Simulation summary

cubic ScZrCoCu (space group F-43m) by DFT-r2SCAN => E_f -0.24 eV/atom
tetragonal AuGe5Se4 (space group I4/mmm) by DFT-r2SCAN => ρ × λ (worst axis) 27.5 ×10⁻¹⁶ Ω m²
hexagonal LaAuSi (space group P63/mmc) by DFT-r2SCAN => density of states at the Fermi energy including spin-orbit interaction 0.38 per eV per atom
cubic Ag3VO4 (space group P-43n) by DFT-r2SCAN => E_hull 33 meV/atom, atomization energy per atom 4.31 eV/atom, ρ 6.41 g/cm³
tetragonal Ni2Rh4IrPt (space group P4/mmm) by DFT-r2SCAN => imaginary part of the dielectric constant due to interband transitions at 3 eV 15, imaginary part of the dielectric constant due to interband transitions at 5 eV 5.2
tetragonal BaAu2Ga2 (space group P4/nmm) by DFT-r2SCAN => calculated bandgap 0.00 eV
monoclinic Y4Ni6Al23 (space group C2/m) by DFT-r2SCAN => bulk modulus 106 GPa
hexagonal La2Pd2GeSb (space group P-6m2) by DFT-r2SCAN => bare Drude plasma energy 3.08 eV, smallest principal Drude plasma energy ħω_p 1.25 eV, lowest plasmon frequency 12.69 eV, plasmonic figure of merit −ε′/ε″ at 633 nm 0.10, fraction of incident sunlight absorbed by an opaque specimen 50 %, VLT (10 nm film) 46 %